DFT results

We ran PBEsol+DMFT on Co₈Fe₄Si₃Ge in Pm3̄m and found that its largest paramagnetic-state d-shell local moment at long times is 2.500 μ_B and its largest instantaneous d-shell moment m_inst is 2.708 μ_B.
When a 2D sheet of NbCrS₅ in P2₁/m (1 layer) is calculated with PBEsol+DMFT, the largest paramagnetic-state d-shell local moment at long times is 2.804 μ_B and the largest instantaneous d-shell moment m_inst is 3.107 μ_B.
We ran PBEsol+DMFT on a Sb substitutional on Al (Sb_Al) (6-fold site) in delta-Al₃Ni₂ (1 in 18) and found that its largest paramagnetic-state d-shell local moment at long times is 0.019 μ_B and its largest instantaneous d-shell moment m_inst is 0.940 μ_B.
We ran PBEsol+DMFT on an Ag substitutional on Pt (Ag_Pt) (next to 8 Al and 2 Cu) in RhPt₂CuAl₈ in P422 (1 in 4) and found that its largest paramagnetic-state d-shell local moment at long times is 0.006 μ_B and its largest instantaneous d-shell moment m_inst is 1.094 μ_B.
When a Ga substitutional on Ge (Ga_Ge) in V₄GeSe₈ in F4̄3m (1 in 4) is calculated with PBEsol+DMFT, the largest paramagnetic-state d-shell local moment at long times is 1.525 μ_B and the largest instantaneous d-shell moment m_inst is 2.277 μ_B.
We ran PBEsol+DMFT on Ca substituting for Y in YHfCo4 in F-43m (1 in 4) and found that its largest paramagnetic-state d-shell local moment at long times is 0.329 μ_B and its largest instantaneous d-shell moment m_inst is 1.499 μ_B.
We ran PBEsol+DMFT on MnCoO₄ in Imma and found that its largest paramagnetic-state d-shell local moment at long times is 2.918 μ_B and its largest instantaneous d-shell moment m_inst is 3.139 μ_B.
We ran PBEsol+DMFT on a (101̄0)-oriented surface of BaTiBi₃ in P6₃/mmc (6.5 Å film) and found that its largest paramagnetic-state d-shell local moment at long times is 0.271 μ_B, its largest instantaneous d-shell moment m_inst is 1.589 μ_B and its ratio of the quasiparticle effective mass to the band mass is 1.113.
When hexagonal chromium disilicide is calculated with PBEsol+DMFT, the largest paramagnetic-state d-shell local moment at long times is 0.000 μ_B and the largest instantaneous d-shell moment m_inst is 1.807 μ_B.
We ran PBEsol+DMFT on a slab model of the (100) surface of HfTi₂O (about 9 Å thick (on the ordered crystal's own axes), with Mo for the outermost Ti) and found that its largest paramagnetic-state d-shell local moment at long times is 0.192 μ_B, its largest instantaneous d-shell moment m_inst is 1.810 μ_B and its ratio of the quasiparticle effective mass to the band mass is 1.142.
We ran PBEsol+DMFT on rutile vanadium dioxide and found that its largest paramagnetic-state d-shell local moment at long times is 0.646 μ_B and its largest instantaneous d-shell moment m_inst is 1.572 μ_B.
We ran PBEsol+DMFT on HoFe2B2 in I4/mmm and found that its largest paramagnetic-state d-shell local moment at long times is 0.428 μ_B, its largest instantaneous d-shell moment m_inst is 1.748 μ_B and its ratio of the quasiparticle effective mass to the band mass is 1.541.
We ran PBEsol+DMFT on Co₃Si in Cmcm and found that its largest paramagnetic-state d-shell local moment at long times is 0.792 μ_B, its largest instantaneous d-shell moment m_inst is 1.580 μ_B and its ratio of the quasiparticle effective mass to the band mass is 1.940.
When Ga substituting for B in ZrFe3B2 in P6/mmm (1 in 12) is calculated with PBEsol+DMFT, the largest paramagnetic-state d-shell local moment at long times is 0.602 μ_B and the largest instantaneous d-shell moment m_inst is 1.818 μ_B.
We ran PBEsol+DMFT on Mo₃VS₆Se₂ in P3m1 and found that its largest paramagnetic-state d-shell local moment at long times is 0.528 μ_B and its largest instantaneous d-shell moment m_inst is 1.836 μ_B.
We ran PBEsol+DMFT on a (101)-oriented surface of TiVAs in P4/nmm (9.5 Å film) and found that its largest paramagnetic-state d-shell local moment at long times is 0.621 μ_B, its largest instantaneous d-shell moment m_inst is 2.046 μ_B and its ratio of the quasiparticle effective mass to the band mass is 1.404.
When Ag substituting for Ni (site 2 of 2) in Ni6ZnSn in P-6m2 (1 in 18) is calculated with PBEsol+DMFT, the largest paramagnetic-state d-shell local moment at long times is 0.171 μ_B and the largest instantaneous d-shell moment m_inst is 0.990 μ_B.
We ran PBEsol+DMFT on a neutral O vacancy defect (Vac_O) (site 1 of 3) in Sr₂MnSi₂O₇ in P4̄2₁m (48-atom cell) and found that its largest paramagnetic-state d-shell local moment at long times is 4.840 μ_B and its largest instantaneous d-shell moment m_inst is 4.856 μ_B.
When La3MnInS7 in P63 is calculated with PBEsol+DMFT (remark: not the ground state), the largest paramagnetic-state d-shell local moment at long times is 4.715 μ_B and the largest instantaneous d-shell moment m_inst is 4.745 μ_B.
We ran PBEsol+DMFT on a Ni substitutional on Tl (Ni_Tl) (site 1 of 2) in RbScTl₂Cl₆ in R3 (1 in 6) and found that its largest paramagnetic-state d-shell local moment at long times is 0.987 μ_B and its largest instantaneous d-shell moment m_inst is 1.020 μ_B.
We ran PBEsol+DMFT on a (110)-oriented surface of Sc₃RhGa₂ in P4/mmm (4.6 Å film) and found that its largest paramagnetic-state d-shell local moment at long times is 0.037 μ_B, its largest instantaneous d-shell moment m_inst is 1.197 μ_B and its ratio of the quasiparticle effective mass to the band mass is 1.004.
We ran PBEsol+DMFT on Al substituting for Fe in FeNi6Ag in P4/mmm (1 in 4) and found that its largest paramagnetic-state d-shell local moment at long times is 2.426 μ_B and its largest instantaneous d-shell moment m_inst is 2.690 μ_B.
When a neutral Ge-on-Al antisite (next to 6 Al and 8 Co) in Co4Al3Ge in Pmmm (32-atom cell) is calculated with PBEsol+DMFT, the largest paramagnetic-state d-shell local moment at long times is 0.311 μ_B and the largest instantaneous d-shell moment m_inst is 1.346 μ_B.
When a neutral Mo-on-Cl antisite (Mo_Cl) (site 3 of 3) in MoS₂Cl₃ in P2₁/c (24-atom cell) is calculated with PBEsol+DMFT, the largest paramagnetic-state d-shell local moment at long times is 1.025 μ_B and the largest instantaneous d-shell moment m_inst is 1.846 μ_B.